amorphous GaZnO_x (Ga/Zn = 1/1), Ga atom (neighbours O at 1.80, 1.81, 1.87 and 1.94 Å; nearest metal Zn at 3.11 Å; 3.86 Å from the defect) at an O vacancy holding one H (charge 0; as H on metal; the missing O was bonded to 2 Ga and 2 Zn; nearest metals Ga at 1.7 Å, Ga at 1.9 Å, Zn at 2.2 Å, Zn at 2.4 Å and Zn at 3.5 Å) / HSE06 on r2SCAN geometries (remark: a learned potential made the glass; this form is never the stable one in HSE06) / s-like net spin within the atom's PAW radius: 0.003 electrons / p-projected spin density integrated over the atomic PAW sphere: 0.004 electrons / d contribution to the atomic spin moment inside the PAW sphere: 0.001 electrons
amorphous indium gallium zinc oxide with an atomic ratio of In:Ga:Zn = 3:2:1, Zn atom (neighbours O at 1.98, 2.01, 2.09 and 2.28 Å; H at 1.74 Å; nearest metal Ga at 3.19 Å; 1.74 Å from the defect) at an O vacancy with one H 2.8 Å away (charge 0; as H on metal; the missing O was bonded to 1 In, 1 Ga and 2 Zn; the metals nearest to the vacant site are Ga at 2.0 Å, In at 2.0 Å, Zn at 2.2 Å, Zn at 2.5 Å and In at 3.6 Å) / DFT-r2SCAN (remark: a learned potential made the glass; it may ionize in a larger cell; this form is never the stable one in HSE06) / s-like net spin within the atom's PAW radius: -0.004 electrons / p-projected spin density integrated over the atomic PAW sphere: 0.001 electrons / d contribution to the atomic spin moment inside the PAW sphere: 0.012 electrons
amorphous In-Ga-Zn oxide (In:Ga:Zn = 1:2:1), Zn atom (neighbours O at 1.93, 1.93 and 2.08 Å; nearest metal Ga at 2.81 Å; 2.14 Å from the defect) at an O vacancy with one H 2.0 Å away (charge 0; as H on metal; the missing O was bonded to 2 Ga and 1 Zn; the metals nearest to the vacant site are Ga at 1.6 Å, Zn at 2.1 Å, Ga at 2.3 Å, Ga at 3.1 Å and Zn at 3.1 Å) / DFT-r2SCAN (remark: a learned potential made the glass; this form is never the stable one in HSE06) / s-like net spin within the atom's PAW radius: 0.050 electrons / p-projected spin density integrated over the atomic PAW sphere: 0.052 electrons / d contribution to the atomic spin moment inside the PAW sphere: 0.012 electrons
amorphous indium gallium zinc oxide with an atomic ratio of In:Ga:Zn = 1:4:1, In atom (neighbours O at 2.07, 2.09, 2.16, 2.20 and 2.38 Å; nearest metal Ga at 3.03 Å; 4.32 Å from the defect) at an O vacancy holding one H (charge 0; as H on metal; the missing O was bonded to 1 In and 2 Ga; nearest metals Ga at 1.7 Å, Ga at 2.1 Å, In at 3.0 Å, Ga at 3.2 Å and Ga at 3.3 Å) / DFT-r2SCAN (remark: a learned potential made the glass; it may ionize in a larger cell; this form is never the stable one in HSE06) / s-like net spin within the atom's PAW radius: 0.004 electrons / p-projected spin density integrated over the atomic PAW sphere: -0.001 electrons / d contribution to the atomic spin moment inside the PAW sphere: 0.001 electrons
amorphous In-Ga-Zn oxide (In:Ga:Zn = 5:1:3), H atom (neighbours Zn at 1.62 Å (which has 3 O), Zn at 1.68 Å (3 O); nearest O at 2.51 and 2.55 Å) at an O vacancy holding one H (charge 0; as H on metal; the missing O was bonded to 1 Ga and 2 Zn; nearest metals Zn at 1.6 Å, Zn at 2.0 Å, Ga at 2.3 Å, In at 3.1 Å and Ga at 3.4 Å) / DFT-r2SCAN (remark: a learned potential made the glass; it may ionize in a larger cell; this form is never the stable one in HSE06) / s-like net spin within the atom's PAW radius: 0.003 electrons
amorphous In-Ga-Zn oxide (In:Ga:Zn = 2:1:2), In atom (neighbours O at 2.02, 2.08, 2.08 and 2.09 Å; nearest metal Ga at 3.17 Å; 6.15 Å from the defect) at an O vacancy holding one H (charge 0; as H on metal; the missing O was bonded to 2 In and 1 Ga; nearest metals Ga at 1.6 Å, In at 1.7 Å, Ga at 3.3 Å, In at 3.4 Å and Zn at 3.5 Å) / LAK on r2SCAN geometries (remark: a learned potential made the glass; it may ionize in a larger cell; this form is never the stable one in HSE06) / s-like net spin within the atom's PAW radius: 0.001 electrons / p-projected spin density integrated over the atomic PAW sphere: 0.000 electrons / d contribution to the atomic spin moment inside the PAW sphere: 0.000 electrons
amorphous indium gallium zinc oxide with an atomic ratio of In:Ga:Zn = 4:2:3, O atom (neighbours Ga at 1.82 Å (which has 2 O), Zn at 1.97 Å (4 O), In at 2.10 Å (5 O); 2.95 Å from the defect) at an O vacancy holding one H (charge 0; as H on metal; the missing O was bonded to 1 In, 1 Ga and 1 Zn; nearest metals Ga at 2.1 Å, Zn at 2.2 Å, In at 2.5 Å, Zn at 3.0 Å and Zn at 3.5 Å) / LAK on r2SCAN geometries (remark: a learned potential made the glass; it may ionize in a larger cell; this form is never the stable one in HSE06) / s-like net spin within the atom's PAW radius: 0.007 electrons / p-projected spin density integrated over the atomic PAW sphere: 0.074 electrons
low-density amorphous structure of InGaZnO<sub>4</sub> at 5.24 grams per cubic centimetre, Zn atom (neighbours O at 1.96, 2.00, 2.01 and 2.06 Å; nearest metal In at 3.00 Å; 5.05 Å from the defect) at an O vacancy holding one H (charge 0; as H on metal; the missing O was bonded to 2 In and 1 Ga; nearest metals Ga at 1.9 Å, In at 2.3 Å, In at 2.4 Å, In at 2.9 Å and Ga at 3.2 Å) / LAK on r2SCAN geometries (remark: a learned potential made the glass; this form is never the stable one in HSE06) / s-like net spin within the atom's PAW radius: 0.006 electrons / p-projected spin density integrated over the atomic PAW sphere: 0.005 electrons / d contribution to the atomic spin moment inside the PAW sphere: 0.002 electrons
amorphous indium gallium zinc oxide with an atomic ratio of In:Ga:Zn = 3:1:1, Ga atom (neighbours O at 1.86, 1.87, 1.88 and 1.89 Å; nearest metal Ga at 2.98 Å; 3.97 Å from the defect) at an O vacancy with one H 3.0 Å away (charge 0; as H on metal; the missing O was bonded to 2 In, 1 Ga and 1 Zn; the metals nearest to the vacant site are In at 2.0 Å, In at 2.1 Å, In at 2.5 Å, Zn at 2.6 Å and Ga at 3.2 Å) / LAK on r2SCAN geometries (remark: a learned potential made the glass; this form is never the stable one in HSE06) / s-like net spin within the atom's PAW radius: 0.003 electrons / p-projected spin density integrated over the atomic PAW sphere: 0.004 electrons / d contribution to the atomic spin moment inside the PAW sphere: 0.002 electrons
amorphous indium gallium zinc oxide with an atomic ratio of In:Ga:Zn = 1:3:2, O atom (neighbours Ga at 1.84 Å (which has 3 O), Ga at 1.88 Å (4 O), Zn at 2.02 Å (4 O); 3.26 Å from the defect) at an O vacancy with one H 3.9 Å away (charge 0; as H on metal; the missing O was bonded to 2 Ga and 1 Zn; the metals nearest to the vacant site are Zn at 1.4 Å, Ga at 1.9 Å, Ga at 2.3 Å, Zn at 3.1 Å and Zn at 3.7 Å) / HSE06 on r2SCAN geometries (remark: a learned potential made the glass; this form is never the stable one in HSE06) / s-like net spin within the atom's PAW radius: 0.004 electrons / p-projected spin density integrated over the atomic PAW sphere: 0.051 electrons
amorphous indium gallium zinc oxide with an atomic ratio of In:Ga:Zn = 1:1:4, O atom (neighbours Zn at 1.98 Å (which has 5 O), Zn at 2.02 Å (4 O), Zn at 2.06 Å (4 O), In at 2.08 Å (3 O); 4.28 Å from the defect) at an O vacancy holding one H (charge 0; as H on metal; the missing O was bonded to 1 In and 2 Zn; nearest metals Zn at 1.6 Å, In at 2.1 Å, In at 2.5 Å, Ga at 3.0 Å and Zn at 3.0 Å) / HSE06 on r2SCAN geometries (remark: a learned potential made the glass; this form is never the stable one in HSE06) / s-like net spin within the atom's PAW radius: 0.006 electrons / p-projected spin density integrated over the atomic PAW sphere: 0.065 electrons
amorphous indium gallium zinc oxide with an atomic ratio of In:Ga:Zn = 2:3:1, In atom (neighbours O at 2.05, 2.10, 2.12, 2.13 and 2.21 Å; nearest metal Ga at 3.04 Å; 4.11 Å from the defect) at an O vacancy (charge +1; the missing O was bonded to 1 In and 2 Ga; nearest metals Ga at 1.8 Å, In at 2.0 Å, Ga at 2.2 Å, Zn at 3.0 Å and In at 3.2 Å) / HSE06 on r2SCAN geometries (remark: a learned potential made the glass; this form is never the stable one in HSE06) / s-like net spin within the atom's PAW radius: 0.002 electrons / p-projected spin density integrated over the atomic PAW sphere: 0.002 electrons / d contribution to the atomic spin moment inside the PAW sphere: 0.001 electrons
amorphous indium gallium zinc oxide with an atomic ratio of In:Ga:Zn = 4:1:1, In atom (neighbours O at 2.04, 2.06, 2.11, 2.22 and 2.23 Å; nearest metal Ga at 3.09 Å; 3.73 Å from the defect) at an O vacancy with one H 2.9 Å away (charge 0; as H on metal; the missing O was bonded to 3 In and 1 Zn; the metals nearest to the vacant site are In at 2.1 Å, In at 2.2 Å, Zn at 2.3 Å, In at 2.3 Å and In at 3.6 Å) / LAK on r2SCAN geometries (remark: a learned potential made the glass; it may ionize in a larger cell; this form is never the stable one in HSE06) / s-like net spin within the atom's PAW radius: 0.007 electrons / p-projected spin density integrated over the atomic PAW sphere: 0.005 electrons / d contribution to the atomic spin moment inside the PAW sphere: 0.001 electrons
amorphous GaZnO_x (Ga/Zn = 2/1), Ga atom (neighbours O at 1.81, 1.88, 1.88 and 1.89 Å; nearest metal Ga at 2.88 Å; 2.05 Å from the defect) at an O vacancy (charge +1; the missing O was bonded to 2 Ga and 2 Zn; nearest metals Zn at 1.8 Å, Zn at 1.8 Å, Ga at 2.1 Å, Ga at 2.4 Å and Ga at 3.5 Å) / DFT-r2SCAN (remark: a learned potential made the glass; this form is never the stable one in HSE06) / s-like net spin within the atom's PAW radius: 0.003 electrons / p-projected spin density integrated over the atomic PAW sphere: 0.001 electrons / d contribution to the atomic spin moment inside the PAW sphere: 0.005 electrons